r²SCAN on r²SCAN+rVV10 geometries run on amorphous SiO₂ surface at a coverage of 4.1 OH per nm², surface O atom (bonded to Si, and to In of the adsorbate; 0.5 Å below the adsorbate-free surface's top heavy atom; one of 2 alike) beside the adsorbed product of the step O-H* + (O)2InMe* → (O)3In* + CH4 (earlier: InMe3 binds at O-H and loses Me as CH4, then the grafted group loses Me as CH4 to another O-H), at a coverage of 0.69/nm² (remark: one small patch, and a learned potential made the glass; the surface is metastable, as it has a lower form; the product may have lower forms) finished: Q_Bader of O (ground state) = -1.40 e, Bader charge of O with the core hole (hole charge included) = -0.81 e
HSE06 on r²SCAN geometries run on amorphous InGaZnO4, Zn atom (bonded to 4 O; 3.61 Å from the defect) at an O vacancy holding one H (charge -1; as H on metal; the missing O was bonded to 1 In, 1 Ga and 1 Zn; nearest metals In at 1.8 Å, Zn at 1.9 Å, Ga at 2.1 Å, In at 2.7 Å and In at 3.5 Å) (remark: such values missed their lab check; a learned potential made the glass; it may ionize in a larger cell; metals trap two of the electrons, and in HSE06 such forms are almost never as stable as charge +1) finished: C_Q (e²qQ/h) of ⁶⁷Zn = 20.5 MHz